DFT results

According to optB88-vdW//r²SCAN+rVV10, (cyclopentadienyl)tris(dimethylamido)hafnium adsorbed on a full inhibitor layer of methanesulfonic acid (bound by MeSO3H + OH* → CH3SO3* + H2O; 4.2 per nm²) on a-HfO₂ (6.7 OH/nm²) (slab cell with a surface area of 1.19 nm²) (remark: not checked against measurements; one patch of a glass that a learned potential made) has an energy of molecular adsorption, with negative values meaning bound of -0.99 eV.

According to PBE0-D3(BJ)//ωB97X-D3(BJ), the gas-phase dissociative electron attachment e⁻ + TeMe(NHMe) → Te(NHMe) + CH3⁻ (remark: not checked against measurements) has a 0 K thermochemical limit for the reaction of 2.16 eV.